First-principles data

At the r²SCAN level, P on Si's site next to interstitial H in Si2N2O (Cmc21) (charge 0, C1 symmetry, atom: the defect's H, with 1 P as neighbours) shows a highest local vibrational mode (LVM) frequency with only this atom allowed to move of 2305 1/cm, a ν̃_E (intermediate-stiffness axis, all other atoms fixed) of 1380 1/cm and an Einstein wavenumber along the softest principal axis (all other atoms fixed) of 1221 1/cm.

According to r²SCAN, an O atom (neighbours Ga at 1.83 Å (which has 4 O), Zn at 1.90 Å (3 O), In at 2.10 Å (5 O); 2.88 Å from the defect) at an O vacancy (charge +2; the missing O was bonded to 2 Ga and 1 Zn; nearest metals Ga at 2.5 Å, Ga at 2.9 Å, Zn at 3.0 Å, Ga at 3.6 Å and In at 3.8 Å) in low-density a-InGaZnO₄ model with ρ = 4.75 g·cm⁻³ (remark: not checked against measurements; a learned potential made the glass; without the cell's charged background, about 0.2 eV higher per unit of positive charge; with the core hole its sign may differ) has an initial-state O 1s core-level shift (CLS) from the mean O binding energy in the defect-free film of 0.58 eV and an O 1s binding energy shift without final-state effects, relative to the same atom in the absence of the defect of 1.02 eV.

According to HSE06 on r2SCAN geometries, an In atom (bonded to 4 O; to 5 O without the defect; 3.46 Å from the defect) at interstitial H (charge -1; as a hydroxyl; nearest metals In at 2.7 Å, In at 2.7 Å, In at 3.0 Å, In at 3.3 Å and In at 3.5 Å) in amorphous In-Ga-Zn-O (In:Ga:Zn = 3:1:1) (remark: such values missed their lab check, which had only other elements; a learned potential made the glass; it may ionize in a larger cell; metals trap two of the electrons, and in HSE06 such forms are almost never as stable as charge +1) has a ¹¹⁵In quadrupole coupling C_Q (eQV_zz/h) of -236 MHz.

At the rev-vdW-DF2//r2SCAN+rVV10 level, triethylaluminium adsorbed on a full inhibitor layer of (dimethylamino)trimethylsilane (bound by SiMe3(NMe2) → SiC5H14N* + ½ H2; 2.0 per nm²) on bare W(110) (1.48 nm² cell) (remark: not checked against measurements) shows a molecular E_ads, negative for exothermic adsorption of -0.58 eV.

According to GGA-PBEsol, a single ruthenium adatom on ruthenium (0001) with copper on a quarter of the top-layer lattice sites (remark: the same calculation in r2SCAN+rVV10 missed its lab check on metal adatoms; the added element's arrangement is assumed) has an adatom adsorption energy, E_ads = E(slab+atom) − E(slab) − E(atom) of -6.552 eV.

At the RPBE ΔSCF on r2SCAN+rVV10 geometries level, a surface Nb atom (bonded to 10 Nb; level with the surface's top heavy atom; one of 16 alike) of bare Nb(110) (remark: its lab check passed, but had no case like this) shows a binding energy of the Nb 3d5/2 photoemission line (zero at the Fermi level, calibrated using one measured line) of 202.56 eV and an E_B(Nb 3d5/2) − E_B(substrate Nb 3d5/2) of 0.29 eV.

According to transition-state theory on rev-vdW-DF2//r2SCAN+rVV10, the reaction PhCOOH → C7H5O2* + H* (by O-H scission, opening one of the surface's Si-O bonds; PhCOOH = benzoic acid) on amorphous SiO₂ with 4.1×10¹⁴ OH/cm² (surface cell area 1.45 nm², p = 10 Pa) (remark: this method missed its lab check on sticking probabilities; one patch of a glass that a learned potential made; the product can fall back, so it assumes a further step that takes 1 s; the slab has a lower form; with estimated vibrations) has a log10 of the site-normalised net rate (s⁻¹) at 150 °C, parallel reactions not considered of -9.2, a log10 of the site-normalised net rate (s⁻¹) at 250 °C, parallel reactions not considered of -9.8, a log10 of the site-normalised net rate (s⁻¹) at 350 °C, parallel reactions not considered of -10.4 and a log10 of the site-normalised net rate (s⁻¹) at 450 °C, parallel reactions not considered of -10.8.

At the r2SCAN-D4 on a saddle from the learned potential OrbMol-v2 level, the gas-phase oxidative addition MoCl4 + Si2H6 → Mo(SiH3)2Cl4 (remark: not checked against measurements; DFT didn't confirm this saddle) shows an electronic energy of the transition state for step 2 of 2 on the singlet pathway relative to the separated reactants of 95.9 kJ/mol.